Calculated properties

amorphous HfF4, ligand transfer F* + Si(CH3)3(NMe2) → NMe2* + SiF(CH3)3, which hands NMe2 to a top Hf atom (originally bonded to 6 F), 1.39 nm² cell; HSE06-D3(BJ)//r²SCAN+rVV10 (remark: r2SCAN+rVV10 missed its lab check on barriers; one site of one small amorphous model); barrier height measured from the adsorbed state 1.38 eV; ETS − E_separated reactants -0.18 eV; Ea,rev (from the adsorbed products) 0.79 eV; effective activation energy Ea,eff (largest uphill climb from any state to a later one, desorption included) 1.38 eV
clean InN(11-20), reaction Ga(C2H5)3(g) → Ga(C2H5)2* + C2H5* (dissociative adsorption; Ga(C2H5)2 goes to the N atom and C2H5 to the In atom) at two bonded surface atoms (bare In and bare N), 1.40 nm² cell; r²SCAN+rVV10 (remark: this method missed its lab check on barriers); ΔE‡ (from the adsorbed state) 0.31 eV; ETS − E(separated reactants) -2.10 eV; reverse barrier 0.40 eV
low-cristobalite SiO2(101) with 4.9 single silanol groups per square nanometre, reaction O-V(NEtMe)3* → O-VH(NEtMe)2* + MeN=CHMe (β-hydride elimination; following O-H* + V(NEtMe)4 → O-V(NEtMe)3* + HNEtMe; the grafted V is bonded to one O of the surface), 1.63 nm² cell; ωB97M-V//r²SCAN+rVV10 (remark: not checked against measurements); E_act 1.93 eV; activation energy of the reverse reaction starting from the adsorbed products 0.57 eV; maximum uphill energy along the full pathway through desorption, from any state to any later one 2.14 eV
Si(111)(2×2) surface reconstructed with adatoms and rest atoms, no adsorbates, etch step CH2F2(g) → CH2F (on 1 Si) + F (on 1 Si) (CH2F2 breaking its C-F bond), 1.54 nm² cell; r²SCAN+rVV10 (remark: not checked against measurements); barrier height measured from the adsorbed state 0.73 eV; ETS − E_separated reactants 0.45 eV; reverse barrier 3.78 eV; maximum energy climb along the reaction path, from any state to a later one 0.73 eV
amorphous-state AlOF, ligand transfer F* + HI → I* + HF, which hands I to a top Al atom (originally bonded to 4 F and 2 O), 1.39 nm² cell; RPBE//r²SCAN+rVV10 (remark: r2SCAN+rVV10 missed its lab check on barriers; a higher saddle may lie on the way; a lower path may exist; one site of one small amorphous model; the barrier may be largely the molecule's release from another site; the starting site has a lower form); barrier height measured from the adsorbed state 1.04 eV; ETS − E_separated reactants 0.98 eV; Ea,rev (from the adsorbed products) 0.01 eV; effective activation energy Ea,eff (largest uphill climb from any state to a later one, desorption included) 1.04 eV
bare (110) facet of InAs, etch step *AsH2 + *AsH → *As + AsH3(g) (AsH3 forming from AsH2 and a neighbouring AsH; once the site has reacted with 3 HBr), 1.57 nm² cell; rev-vdW-DF2//r²SCAN+rVV10 (remark: not checked against measurements; a higher saddle may lie on the way; the initial surface may have a lower form); E_act 1.20 eV; Ea,rev (from the adsorbed products) 0.53 eV
SnO2(110) (rutile) with a fluorinated surface of 4.7 terminal and 4.7 bridging F per square nanometre, etch step *SnF2 + *O + HF(g) + HF(g) → *SnF2-F + *O-H + HF(g) (HF splitting its H-F bond over SnF2 and O, with a second HF as the proton's relay), at a site with one Sn that starts bonded to O at 2.02, O at 2.02, O at 2.03, O at 2.03, F at 2.08 and F at 2.08 Å, 1.29 nm² cell; rev-vdW-DF2//r²SCAN+rVV10 (remark: not checked against measurements; sensitive to the slab's thickness); barrier height ΔE‡ above the adsorbed pre-reaction complex 1.15 eV; energy of the transition state with respect to the infinitely separated reactants 0.46 eV; reverse barrier height measured from the adsorbed product state 0.01 eV; largest forward energy span between any two states of the reaction profile, including desorption 1.76 eV
HfO2(-111) (monoclinic phase, bare surface), etch step *HfCl + HCl(g) → *HfCl-Cl + H (on 1 O), where Cl is shared with Hf (HCl splitting its H-Cl bond; once the site has reacted with 1 HCl), 1.31 nm² cell; HSE06-D3(BJ)//r²SCAN+rVV10 (remark: not checked against measurements; a higher saddle may lie on the way; a lower path may exist; the saddle covers only a later part of the step); ETS − EIS 0.47 eV; ETS − E_separated reactants -0.78 eV
hydroxylated α-Al2O3(0001) surface (15.3 bridging OH nm⁻²), reaction O-H* + O-SiH(NMe2)2* → (O)2SiH(NMe2)* + HNMe2 (later ligand exchange; following O-H* + SiH(NMe2)3 → O-SiH(NMe2)2* + HNMe2; the grafted Si is bonded to one O of the surface), 1.37 nm² cell; HSE06-D3(BJ)//r²SCAN+rVV10 (remark: r2SCAN+rVV10 missed its lab check on barriers; a higher saddle may lie on the way; a lower path may exist); E_act 0.89 eV
hydrogenated amorphous silicon carbide (SiC:H) with 42% H (modelled as Si40C44H60), reaction Si-C + H2S → Si-SH + H-C of one molecule with one Si-C bond, at the bond with the lowest transition state found; r²SCAN on r²SCAN+rVV10 geometries (remark: barely checked against measurements; the glass is a bond-switching model; probably about 0.2 eV too low, to judge by coupled cluster on molecules); transition-state energy above the molecule's lowest state beside the bond 1.04 eV
F-Ge(100) surface (2×1, 1 F on each dimer atom), etch step Br2(g) → Br (on a further Ge and a further Ge) + Br (on the site's own Ge), with the surface's Ge-Ge parted, and Ge-F formed (the first reaction of Br2 near the Ge-Ge back bond of (*Ge)2GeF2; once the site has reacted with 1 F2), 1.28 nm² cell; HSE06-D3(BJ)//r²SCAN+rVV10 (remark: r2SCAN+rVV10 missed its lab check on barriers; another bond may react more easily); barrier height ΔE‡ above the adsorbed pre-reaction complex 0.64 eV; energy of the transition state with respect to the infinitely separated reactants 0.35 eV; reverse barrier 1.70 eV; ΔE‡_overall (maximum of Ej − Ei with state j after state i) 0.64 eV
otherwise H-covered 4H-SiC(0001) with bilayer steps, reaction H(g) + NH2* → NH* + H2(g) (abstraction by a radical) at a surface C atom at a step's edge, a neighbouring C bears H, 2.62 nm² cell; HSE06-D3(BJ)//r²SCAN+rVV10 (remark: r2SCAN+rVV10 missed its lab check on barriers); ΔE‡ (from the adsorbed state) 0.19 eV; ETS − E(separated reactants) 0.14 eV; activation energy of the reverse reaction starting from the adsorbed products 0.67 eV; maximum uphill energy along the full pathway through desorption, from any state to any later one 0.19 eV